DFT results

Within DD-RSH-CAM, Na at an interstitial site in tetragonal BaTiO$_{3}$ [P4mm] (remark: the perfect host is probably unstable at 0 K; a lower state may be missing; this method missed its lab check) is found to have a transition level above valence band (+1/0) of 3.62 eV and a transition level below conduction band (+1/0) of 0.72 eV.

Within dielectric-dependent range-separated hybrid r2SCAN, S on Sn's site in free-standing monolayer 1T-SnS2 (remark: one charge is never the lowest in HSE06 (negative U); such values missed their lab check) is found to have a transition level above valence band (+2/+1) of 1.12 eV, a transition level below conduction band (+2/+1) of 2.46 eV, a transition level relative to the vacuum level (+2/+1) of -6.90 eV, a transition level above valence band (+1/0) of 0.93 eV, a transition level below conduction band (+1/0) of 2.65 eV and a transition level relative to the vacuum level (+1/0) of -7.09 eV.

Within r2SCAN+rVV10, vanadium on W's site beside a vacancy of S in free-standing monolayer 2H-WS2 (remark: such values missed their lab check) is found to have a transition level above valence band (-1/-2) of 2.60 eV, a transition level below conduction band (-1/-2) of -0.63 eV and a transition level relative to the vacuum level (-1/-2) of -3.35 eV.

interstitial W inside the layer in free-standing monolayer WSe2 (2H) under 4% biaxial tension was studied in HSE (remark: the same atoms are lower as another defect; such values missed their lab check), where its transition level above valence band (0/-1) equals 1.50 eV, its transition level below conduction band (0/-1) equals -0.02 eV and its transition level relative to the vacuum level (0/-1) equals -4.09 eV.